Simulation summary

Calculations on a (110) film of Mg8La (about 14 Å thick ({100} on the underlying cubic axes), with In for the outermost Mg) with r²SCAN yield a computed energy band gap of 0.00 eV.